Crystal & System & Functional & Mean lateral stress (at the highest normal stress, tension positive) [GPa] \\
\hline
perfect crystal of hcp Ru & pulled normal to (20-21) at 0 K with the lateral lattice held and no shear, in its smallest cell, which allows no slip & r²SCAN & 22.2 \\